Task: estimate the HSE06+D3(BJ) result for the S_O defect near the amorphous HfO₂/1L MoS₂ interface (1.2 Å into the amorphous HfO2 from interface 1, at a site bonded to 3 Hf) (remark: one site in one model; includes a wider rearrangement of the stack; not converged with the cell's size; this method missed its lab check).
Answer: energy separation from the monolayer MoS₂ VBM up to the (+5/+4) transition level 0.34 eV, (+5/+4) transition level below the conduction band minimum of monolayer MoS₂ 1.78 eV, thermodynamic transition level ε(+5/+4) relative to the valence band maximum of amorphous HfO₂ 1.16 eV, CTL (+5/+4) depth below the a-HfO₂ CBM 4.39 eV, energy separation from the monolayer MoS₂ VBM up to the (+4/0) transition level 1.16 eV and (+4/0) transition level below the conduction band minimum of monolayer MoS₂ 0.96 eV